gas-phase reaction Ir(MeCp)(chd) → Ir(MeCp) + chd, chd: 1,3-cyclohexadiene by rev-vdW-DF2//PBE0-D3(BJ) (remark: not checked against measurements) => ΔH<sub>rxn</sub> at 298 K 452.9 kJ/mol
the gas-phase dissociative electron attachment e⁻ + SiHCl2Br → SiHClBr⁻ + Cl by PBE0-D3(BJ)//ωB97X-D3(BJ) (remark: not checked against measurements) => thermodynamic energy threshold E<sub>thr</sub> at 0 K 2.22 eV
the reaction Mo(Cp)* + O* → Mo(cyclo[CCHCHCHCH])* + OH* on Mo(110) by harmonic transition-state theory on r2SCAN+rVV10//rev-vdW-DF2 (remark: the same calculation in rev-vdW-DF2 missed its lab check on barriers; the barrier may be far too high, as the path may not begin at the reactant's lowest pose) => base-10 logarithm of the per-site forward rate constant in s⁻¹ at 200 °C and unit coverages -3.0, base-10 logarithm of the per-site forward rate constant in s⁻¹ at 300 °C and unit coverages -0.2, base-10 logarithm of the per-site forward rate constant in s⁻¹ at 400 °C and unit coverages 1.8, log10(k<sub>rev</sub>/s⁻¹) at 300 °C, per site at unit coverages 6.8
TiCl<sub>4</sub> adsorbate on a hydroxylated monoclinic HfO<sub>2</sub>(001) surface with a bridging OH coverage of 7.6 per nm², coverage 0.95 per nm², intact by r2SCAN+rVV10 (remark: not checked against measurements) => E<sub>ad</sub> (negative values indicate attraction to the surface) -2.17 eV
gas-phase electron-impact dissociative ionization Ni(O)H + e⁻ → H⁺ + NiO + 2e⁻ by B2GP-PLYP-D3(BJ)//ωB97X-D3(BJ) (remark: not checked against measurements; a ground state's spin is unsure; spin-contaminated) => thermodynamic energy threshold E<sub>thr</sub> at 0 K 15.97 eV
Rh (space group Fm-3m), Pt on Rh's site at the intrinsic stacking fault on (111) by DFT (r2SCAN) => platinum Bader net charge at the nearest site to the fault plane -0.33 e, nearest-neighbor distance of Pt on the site nearest the fault plane 2.705 Å, platinum Bader net charge away from the fault (bulk-like site) -0.32 e, d<sub>NN</sub>(Pt) far from the fault 2.706 Å, V<sub>rel</sub> (far from the fault) 1.6 Å^3
LuCuSn intermetallic (space group P6<sub>3</sub>/mmc, no. 194), r2SCAN structure by r2SCAN + Boltzmann transport with a constant relaxation time (remark: this method missed its lab check on Hall coefficients for a constant mean free path; the mean Hall coefficient's sign depends on the scattering that is assumed) => ordinary low-field Hall coefficient R<sub>H</sub> for B ∥ a at 295 K (negative for electrons) 1.67 ×10⁻¹⁰ m³/C, 295 K low-field ordinary Hall coefficient (B along c, electrons negative, holes positive) 3.62 ×10⁻¹⁰ m³/C, ordinary Hall coefficient R<sub>0</sub> in the weak-field limit at 295 K, averaged over directions (negative for electron-like carriers) 2.32 ×10⁻¹⁰ m³/C
isolated Ta atom on a suspended pristine 1T-SnS<sub>2</sub> monolayer by r2SCAN+rVV10 (remark: not checked against measurements; may not be converged; a lower state that displaces an atom of the sheet isn't counted) => permeation barrier across the sheet, referenced to the lowest-energy site 3.88 eV
low-density a-InGaZnO<sub>4</sub> (5.24 g/cm³) with interstitial O, at a site where it rests at charge 0 as a peroxide ion, with O bonded to Ga at 1.93 Å, Zn at 2.25 Å, In at 2.48 Å, and O bonded to Zn at 2.11 Å, In at 2.15 Å, Zn at 2.38 Å by HSE06 (relaxed in HSE06) (remark: a learned potential made the glass; not checked against measurements, and a related check on crystals missed; one site in one model; a lower form of another sort isn't counted) => E<sub>CBM</sub> - E(0/1-) 0.87 eV, E<sub>CBM</sub> - E(1-/2-) 1.52 eV, acceptor ionization energy (0/1-) 1.86 eV, E(1-/2-) - E<sub>VBM</sub> 1.21 eV
c-Si, pair made of the C interstitial and the H interstitial, charge 0, spin 1/2, about C1 symmetry by PBEsol on HSE06 geometries => total carbon spin population 0.01 electrons, total hydrogen spin population 0.00 electrons, total silicon spin population 0.99 electrons
free-standing monolayer 2H-MoS<sub>2</sub> with V replacing Mo beside a missing S atom by hybrid DFT (HSE06) (remark: may be a broken-symmetry spin state; such sites, shapes and spins missed their lab check) => N_↑ − N_↓ (q = +1) 0.0 μB, N_↑ − N_↓ (q = -2) 1 μB
hafnium zirconium oxide HfZrO<sub>4</sub> (space group Pc, no. 7), Zr-site La, polar orthorhombic phase, Hf and Zr in alternate (001) planes, charge 0, spin 1/2, about C1 symmetry, nucleus: Zr with 7 O at 2.02 to 2.28 Å, 2.12 Å from the atom with the most spin by r2SCAN on HSE06 geometries (remark: a lower, rearranged state exists; the isotropic part lacks core polarization; in a test radical the isotropic part was over 25% off the all-electron value) => anisotropic component (A∥ − A<sub>iso</sub>)/2 of the ⁹¹Zr hyperfine tensor -0.84 MHz
amorphous phase of In-Ga-Zn-O with 5:1:6 cation stoichiometry, In atom (neighbours O at 2.09, 2.12, 2.12, 2.15 and 2.24 Å; nearest metal Zn at 2.95 Å; 2.34 Å from the defect) at an O vacancy (charge +2; the missing O was bonded to 2 In and 2 Zn; nearest metals Zn at 1.9 Å, In at 2.2 Å, In at 2.3 Å, Zn at 2.6 Å and Ga at 3.2 Å) by DFT (r2SCAN) (remark: such values missed their lab check, which had only other elements; a learned potential made the glass; the sign means little, as η is near 1) => C_Q(¹¹⁵In) -172 MHz, EFG tensor asymmetry 0.94
amorphous In-Ga-Zn oxide (In:Ga:Zn = 2:2:1), O atom (bonded to 2 Ga and 1 Zn; 3.63 Å from the defect) at interstitial H (charge -1; as H on metal; nearest metals Ga at 1.6 Å, Ga at 2.4 Å, Zn at 2.5 Å, Zn at 3.0 Å and In at 3.5 Å) by DFT (r2SCAN) (remark: such values missed their lab check; a learned potential made the glass; usually not the lowest form at this charge; includes a lasting rearrangement of the glass) => C_Q (e²qQ/h) of ¹⁷O 5.04 MHz, EFG tensor asymmetry 0.62
La-doped zinc-blende Ga<sub>0.75</sub>Sc<sub>0.25</sub>N (16.7% of cations replaced), stress-free, one quasi-random Ga28Sc12La8N48 cell by r2SCAN+rVV10 => ECN of N 3.6, d<sub>mean</sub>(N), bond length 2.022 Å
4H-SiC (space group P63mc), P on Si's site next to interstitial O, 4H polytype, charge 0, spin 1/2, on the hexagonal site of Si, about Cs symmetry, nucleus: P with 1 O at 1.59 Å and 3 C at 1.81 to 1.83 Å, part of the defect and with the most spin by hybrid DFT (HSE06) (remark: this charge is never the stable one; the isotropic part lacks core polarization) => smallest-magnitude principal value of the ³¹P hyperfine tensor 380 MHz, intermediate-magnitude principal value of the ³¹P hyperfine tensor 383 MHz, ³¹P A-tensor principal component of greatest magnitude 654 MHz